DFT results

OH-terminated α-cristobalite SiO2(101), 4.9 single SiOH/nm², reaction O-SiH2(NEt2)* + O3 → O-SiH(NEt2)(OOOH)* (oxidant's insertion; following O-H* + SiH2(NEt2)2 → O-SiH2(NEt2)* + HNEt2; the grafted Si is bonded to one O of the surface), 1.63 nm² supercell by HSE06-D3(BJ)//r2SCAN+rVV10 (remark: not checked against measurements) => adsorption energy before reaction (negative if bound) -0.17 eV, overall reaction energy, from the separated reactants to the product -3.62 eV, energy of reaction from isolated reactants to product, at the best site identified -3.92 eV
amorphous oxide with a metal composition of In:Ga:Zn = 2:1:1, In atom (bonded to 6 O at 2.07 to 2.23 Å) (the higher in coupling of 2 such), pristine structure from quench run 8 by r2SCAN meta-GGA (remark: such values missed their lab check, which had only other elements; a learned potential made the glass; the sign means little, as η is near 1) => ¹¹⁵In nuclear quadrupole coupling constant (C_Q) 132 MHz, quadrupole asymmetry parameter η 0.90
AlN, Al-site P, spin state with total moment 1 μB for defect charge -1 and 0 μB for defect charge -2 by HSE06 hybrid DFT (remark: one charge is never the lowest (negative U); such energies were too low in their lab check) => vertical emission energy for radiative electron capture at charge state -1 0.12 eV, vertical photoionisation energy for electron release from charge state -2 1.98 eV, vertical transition energy for radiative hole capture, initial charge state -2 3.61 eV, vertical optical ionization energy, hole to the valence band, initial charge state -1 5.48 eV
Si, complex formed by interstitial O and Se at a substitutional site, ground-state structure at each charge state q by HSE06 hybrid DFT => relaxation volume in charge state 0 15.0 Å3, minimum dE_f/dε over defect orientations for biaxial tensile strain in the (001) plane, charge state 0 -135 meV/%, biaxial strain coefficient of the defect formation energy ((001) plane, tensile positive), highest value over all orientations, charge state 0 -76 meV/%, rate of change of the formation energy with uniaxial-stress tensile strain along [110], q = 0, lowest value over orientations -101 meV/%, highest slope of formation energy vs. tensile strain among defect orientations, uniaxial stress along [110], charge 0 -20 meV/%
surface reaction Nb(CH3)3Cl2* → Nb(CH2)(CH3)2Cl2* + H* on silicon-terminated NbSi2(10-12) precovered with 3.3 N(CH3)2/nm², supercell area of 1.53 nm² by r2SCAN+rVV10//rev-vdW-DF2 (remark: the same calculation in rev-vdW-DF2 missed its lab check on clean surfaces' barriers; the layer rearranges into a higher form than its reference, and a lower one may exist; the search may have missed a lower arrangement of the layer) => activation energy from the adsorbed reactant 0.51 eV, apparent activation energy relative to the gas-phase reactant -0.43 eV, ΔE_TS relative to the clean surface (gas-phase reference for both) 0.72 eV
NbAl3 (I4/mmm, no. 139), D0₂₂-type, tensile strain along [111] with all other stress components relaxed by r2SCAN meta-GGA => elastic modulus E in the small-strain limit 275 GPa
β-phase Si3N4 (10-10) surface functionalized with NH2 at 4.5 groups/nm² and NH at 4.5 groups/nm², etch step (*N)3Si(NH2) + HF(g) → (*N)2SiF(NH2) + *NH (HF breaking the Si-N back bond), cell area 1.32 nm² by r2SCAN+rVV10 (remark: not checked against measurements) => reactant adsorption energy (negative if bound) -0.88 eV, energy of the product state with respect to the non-interacting reactants -0.60 eV, ΔE_r for the best of the sites examined (separated reactants to product) -0.85 eV
gas-phase abstraction Rh(MeCp)(chd) + Br → Rh(cyclo[C(CH2)CHCHCHCH])(chd) + HBr, chd: 1,3-cyclohexadiene by PBE0-D3(BJ)//ωB97X-D3(BJ) (remark: the same calculation in ωB97M-V missed its lab check on transition metals' reaction enthalpies) => enthalpy change from reactants to products at 298 K 10.0 kJ mol⁻¹
the aqueous cleavage of the Ti-N bond of Ti(OH)3-NHTi(OH)3 (a cluster model of the oxidised surface of a nitride of Ti) by NH2OH (by its O), 3 further explicit waters, etchant at 1 mol/L, a path on which the metal first binds the new group by r2SCAN-D4/SMD//B3LYP-D4 (remark: this method missed its lab check; includes the metal's uptake of water; the metal may hold too few waters; forms with a further bridge, which can be much lower, were left out) => Gibbs free energy of association of the separated reactants into the reactant complex at 25 °C -35.9 kJ mol⁻¹, Gibbs free energy of the first transition state (Ti-O bond formation and H transfer) relative to the separated reactants at 25 °C -32.7 kJ mol⁻¹, free energy at 25 °C of the intermediate with the bond unbroken and a new non-aqua ligand on the metal centre, relative to the isolated reactants -42.9 kJ mol⁻¹
the aqueous cleavage of the In-N bond of In(OH)2(H2O)-NHIn(OH)2(H2O) (a cluster model of InN) by H2O2 (keeping its O-O bond), 3 further explicit waters, etchant at 1 mol/L, a path on which the metal first binds the new group by ωB97M-V/C-PCM//B3LYP-D4 (remark: this method missed its lab check; the change with temperature is unreliable; the metal has fewer neighbors than in many solids, so may react far more easily than its film; the metal may hold too few waters; ωB97M-V's barriers on metals are below measured ones; forms with a further bridge, which can be much lower, were left out) => log₁₀(k_TST/s⁻¹) per bond (80 °C, [etchant] = 1 M) 4.0
tetragonal BaTiO3 (P4mm), Pt on Ba's site by DD-RSH-CAM (remark: the perfect host is probably unstable at 0 K; not converged with the cell's size; spin-orbit coupling matters here, and is left out; less sure for a partly filled d or f shell; an unsure finite-size correction) => (+6/+5) charge transition level above the VBM 1.12 eV, (+6/+5) charge transition level below the CBM 3.20 eV
SiH3Cl* on Si-terminated TaSi2(10-12) precovered with 11.8 Si*/nm², supercell area of 1.53 nm² by rev-vdW-DF2 (remark: this method missed its lab check on clean surfaces; it may split as it lands; it binds differently on the clean surface) => shift in adsorption energy vs. the clean surface (positive if weaker) 0.53 eV
gas-phase ligand exchange Hf(N(CH3)2)4 + AlCl3 → Hf(N(CH3)2)3Cl + Al(N(CH3)2)Cl2 by r2SCAN-D4//ωB97X-D3(BJ) (remark: not checked against measurements) => enthalpy change from reactants to products at 298 K -67.4 kJ mol⁻¹
protolytic elimination of H2 from SiH2Cl2 + HBr to form SiHBrCl2 in the gas phase by PW6B95-D3(BJ)//ωB97X-D3(BJ) (remark: the same calculation in ωB97M-V missed its lab check on activation energies) => enthalpy barrier at 298 K with respect to the free reactants on the singlet potential energy surface 141.4 kJ mol⁻¹
reaction Zr(N(CH3)2)2* → Zr(CH3NCH2)(N(CH3)2)* + H* on Al-terminated D023-ZrAl3(110) by rev-vdW-DF2 (remark: this method missed its lab check; the barrier may be too low, as DFT didn't follow the whole path) => activation energy from the adsorbed reactant 0.55 eV
dissociation of adsorbed NH3 into adsorbed NH2 and H on Br-precovered Mo(321) (7.2 Br atoms per nm²), supercell area of 1.11 nm² by rev-vdW-DF2 (remark: not checked against measurements) => energy of reaction with all species adsorbed separately -0.87 eV
aqueous SiH2-Ge on an edge of a ten-atom cage cut from silicon and capped with H, as on a (100) face, with Si elsewhere, before reaction begins at the bond denoted by the dash by ωB97M-V/SMD//B3LYP-D4 => Si–Ge(leaving group) Wiberg bond index 0.99, IAO charge on the central Si atom 0.28 e, leaving-germanium IAO charge -0.10 e, HOMO level -9.390 eV, E_LUMO (possibly a diffuse state) 0.417 eV
aluminum (100) surface, bare before adsorption, with 3.1 × 10¹⁴ Br atoms/cm² adsorbed, removal of one surface atom as AlBr(g), 1.27 nm² supercell by rev-vdW-DF2//r2SCAN+rVV10 (remark: not checked against measurements; a rebuilt layer, which a real surface needn't reach; an upper bound) => minimum removal energy over the sites sampled, any ligands coming from the surface 1.84 eV
β-Ga2O3 (C2/m), Hf on Ga's site next to Zn on Ga's site, charge +1, spin 1/2, on the Ga site with 4 O at a mean 1.84 Å and the Ga site with 6 O at a mean 2.00 Å, about C1 symmetry, nucleus: Ga with 4 O at 1.81 to 1.90 Å, 1.9 Å from the atom with the most spin by HSE06 hybrid DFT (remark: the isotropic part lacks core polarization) => ⁶⁹Ga A-tensor eigenvalue of least magnitude -61.6 MHz, middle principal value of A(⁶⁹Ga) by magnitude -63.2 MHz, principal value of A(⁶⁹Ga) with the greatest magnitude -65.2 MHz
bare Ni(111), ordered monolayer of the phosphonic acid C11H26NO3P (R-PO(OH)2 → RPO3H* + ½ H2, R = 11-aminoundecyl), 3.21 molecules per nm², 1 per cell by rev-vdW-DF2 (remark: this kind of calculation missed its lab check; such changes were mostly too negative) => work-function modification Δϕ due to the coating -1.51 eV
aqueous reaction Si(CH3)(OH)2-OSiH3 + H2O (Si–O cleavage, low-k organosilicate cluster model), no extra explicit H2O, [etchant] = 1 M, associative mechanism by PBE0-D3(BJ)/SMD//B3LYP-D4 (remark: this method missed its lab check; the change with temperature is unreliable) => log10 of the Eyring rate constant per bond (s⁻¹) in pure water at 80 °C -9.9, log10 of the Eyring rate constant per bond (s⁻¹) in pure water at 160 °C -6.6
cubic BN (F-43m) containing 2.7×10²¹ cm⁻³ substitutional Ge on N sites (3.12% site fraction), periodic impurity array (q = 0), undoped r2SCAN latt. params., site sym. 3m, w/o SOC by HSE06 on r2SCAN geometries (remark: not checked against measurements; another form is close in energy, and other methods may prefer it) => calculated mean energy of the lowest minority-spin impurity band in the gap above the valence band edge 2.12 eV, calculated lower band edge of the lowest impurity band in the minority-spin channel inside the gap, above the valence-band top 1.91 eV, calculated top of the lowest impurity band in the minority-spin channel in the band gap, measured from the valence band maximum 2.40 eV, occupation of the lowest in-gap minority-spin impurity band 100 %, germanium share of the lowest minority-spin impurity-derived band in the band gap 35 %, neighbor-atom character around Ge of the lowest in-gap impurity band in the minority-spin channel 29 %
HfO2 (Pca2₁) doped with Ti at 12.5% of the cation sublattice, uniform switching with polar-spacer interchange, (001) film, ε_biax = -2%, one quasirandom Hf28Ti4O64 cell by r2SCAN+rVV10 => mean displacement of the anion sublattice relative to the cation sublattice 0.611 Å, path-averaged effective charge of an anion -2.03 e
amorphous Ga-Zn oxide (Ga:Zn = 1:5), Zn atom (bonded to 4 O; 3.06 Å from the defect) at interstitial H (charge -1; as a hydroxyl; nearest metals Zn at 2.5 Å, Zn at 2.6 Å, Zn at 2.7 Å, Zn at 2.8 Å and Zn at 2.9 Å) by r2SCAN meta-GGA (remark: not checked against measurements; a learned potential made the glass; metals trap two of the electrons, and in HSE06 such forms are almost never as stable as charge +1; includes a lasting rearrangement of the glass; without the cell's charged background, about 0.2 eV higher per unit of positive charge; with the core hole its sign may differ) => initial-state ΔBE(Zn 1s) vs. the Zn mean in the defect-free film 0.09 eV, initial-state zinc 1s core-electron binding energy minus that of the same atom without the defect 0.05 eV